Simulation summary

PbSnTe2 (Amm2), ultrathin sheet, 1L by rSCAN (remark: doubtful) => ionization potential 4.20 eV
SrAuAs (11-20) (P-6m2), film thickness 8.8 Å by HSE06 (remark: doubtful: this k-mesh is coarse for a metal) => ionization potential 3.57 eV
Ag3AsS4 (I-42m), (100) surface, 8.4 Å film by HSE06 => ionization potential 6.48 eV
CaAuSb, (10-10) film, about 8 Å thick by WC => ionization potential 4.33 eV
LiBeN (001) (P21/c), film thickness 7.1 Å by PBEsol+D3(BJ) => ionization potential 4.97 eV
CaMgP (100) (I4/mmm), film thickness 4.1 Å by TASK => ionization potential 2.86 eV
RbTlCdSe2 (C2/m), (010) surface, 4.4 Å film by HSE06 => ionization potential 4.31 eV
Hf2ZrS3Se3 (P31m), ultrathin sheet, 1L by r²SCAN+D3(BJ) (remark: doubtful) => ionization potential 6.19 eV